Calculations on the V_C–He complex in hexagonal titanium aluminum carbide Ti₂AlC (P6₃/mmc) (He next to 3 Ti) with RPBE on rescaled r²SCAN geometries (remark: not checked against measurements) yield a binding energy of interstitial He to the vacancy (positive if they attract, without zero-point energy) of 0.11 eV and a binding energy of interstitial He to the vacancy (positive if they attract, with zero-point energy from r2SCAN) of 0.10 eV.
Calculations on the V_Al–He complex in cubic Ir-Al compound IrAl (Pm3̄m) (He next to 8 Ir and 6 Al) with r²SCAN (remark: not checked against measurements; the real crystal is probably full of vacancies, unlike this ideal one) yield a binding energy of interstitial He to the vacancy (positive if they attract, without zero-point energy) of 4.27 eV and a binding energy of interstitial He to the vacancy (positive if they attract, with zero-point energy) of 4.31 eV.
Calculations on the V_Zr–He complex in cubic zirconium nitride ZrN (Fm3̄m) (He next to 6 N) with r²SCAN+rVV10 on rescaled r²SCAN geometries (remark: not checked against measurements) yield a binding energy of interstitial He to the vacancy (positive if they attract, without zero-point energy) of 3.38 eV and a binding energy of interstitial He to the vacancy (positive if they attract, with zero-point energy from r2SCAN) of 3.43 eV.